formula  space group  method  result
ScHf5Zr2  Fmm2  r²SCAN  dip position in the reflection spectrum 660 nm; minimum reflectance of the dip 53 %
Nb<sub>2</sub>Co<sub>2</sub>GaBi  I-42d  r²SCAN  valence-band hole effective mass within the ab plane 1.1 m_0; m<sub>h</sub>* along c 1.9 m_0
Sc6GeP2Te3  C2/m  r²SCAN  enthalpy of formation -1.45 eV atom⁻¹
Sc<sub>2</sub>InO  Cmcm  r²SCAN  V<sub>zz</sub>(In) 8.42 ×10²¹ V/m²; asymmetry parameter η of the In EFG tensor 0.78; In quadrupolar coupling magnitude 157 MHz; highest nuclear quadrupole resonance frequency of indium 24.9 MHz; V<sub>zz</sub>(O) -2.76 ×10²¹ V/m²; asymmetry parameter η of the O EFG tensor 0.25
FrCu(SO<sub>4</sub>)<sub>2</sub>  P-1  r2SCAN shifted to the HSE06 gap  refractive index for 589 nm light polarised at an angle of 57° to the b-axis 1.67; n (λ = 589 nm, E at 39° to a) 2.80; refractive index for 589 nm light polarised at an angle of 35° to the b-axis 3.21
Cs<sub>2</sub>VPoSe<sub>2</sub>  C2/m  r2SCAN+rVV10  energy separation to the next valence band of the same spin 0.01 eV
C<sub>9</sub>H<sub>8</sub>N<sub>2</sub>S<sub>5</sub>  P-1  r2SCAN+rVV10  mean atoms-in-molecules (AIM) basin volume for C 9.5 Å³; mean atoms-in-molecules (AIM) basin volume for H 5.8 Å³; mean atoms-in-molecules (AIM) basin volume for N 22.8 Å³; mean atoms-in-molecules (AIM) basin volume for S 25.2 Å³
LiYPd<sub>2</sub>P<sub>2</sub>  P-3m1  r²SCAN  interband part of Im ε(ω) at a photon energy of 0.5 eV 32; interband part of Im ε(ω) at a photon energy of 0.75 eV 21; interband part of Im ε(ω) at a photon energy of 1 eV 15; interband part of Im ε(ω) at a photon energy of 1.25 eV 9.5; interband part of Im ε(ω) at a photon energy of 1.5 eV 7.7; interband part of Im ε(ω) at a photon energy of 2 eV 4.5
SrBiBS<sub>4</sub>  C2/m  r2SCAN+rVV10  minimum B–S interatomic distance 1.80 angstrom; minimum Bi–S interatomic distance 2.53 angstrom; minimum Sr–S interatomic distance 3.08 angstrom
Ti<sub>5</sub>NbMn<sub>4</sub>  P4/mmm  r²SCAN  average partial charge on titanium by Bader partitioning 1.07 e; average partial charge on niobium by Bader partitioning -0.60 e; average partial charge on manganese by Bader partitioning -1.19 e
Pd<sub>4</sub>PtAu<sub>4</sub>  I4/mmm  r²SCAN  mean imaginary dielectric constant ε₂ due to interband transitions at wavelengths of 800 to 2500 nm 37
Ag4TeO5  I4/m  r²SCAN  minimum Te–O interatomic distance 1.93 angstrom; minimum Ag–O interatomic distance 2.31 angstrom